compound	symmetry	case	experimental value	functional	remark	result
BiClTe	-	sheet, uniaxial Δa/a$_0$ = -0.8%, with a the shortest lattice vector	-	PBE+D3	-	minimum optical phonon frequency ω$_{min}$ at the Γ point (imaginary modes negative) 96.88 cm⁻¹
Fe$_3$Mn	Pm$\bar{3}$m	+1.5% (001) biaxial strain	-	GGA-PBE	doubtful	minimum optical phonon frequency ω$_{min}$ at the Γ point (imaginary modes negative) 137.7 cm⁻¹
monoclinic NaOH	P21/m	-1% uniaxial strain along [100]	unstrained NaOH (orthorhombic, Cmcm): refractive index 1.47 (at 589 nm, middle principal value)	GGA-PBE	-	minimum optical phonon frequency ω$_{min}$ at the Γ point (imaginary modes negative) -166.2 cm⁻¹; mean clamped-ion dielectric constant 2.337; polarization-averaged long-wavelength refractive index 1.529
CGe$_2$Si	P$\bar{6}$m2	at 0.5 GPa	-	r2SCAN+D3(BJ)	-	minimum optical phonon frequency ω$_{min}$ at the Γ point (imaginary modes negative) -197.9 cm⁻¹